We ran BEEF-vdW on rev-vdW-DF2 geometries on an ordered monolayer of the amine C10H6F17N (R-NH2 → RNH2*, R = 1H,1H,2H,2H-perfluorodecyl) on bare MgO(100) (3.79 molecules per nm², 2 per cell) (remark: this kind of calculation missed its lab check; such changes were mostly too negative) and found that its coating-induced vacuum level shift without band bending is -0.38 eV.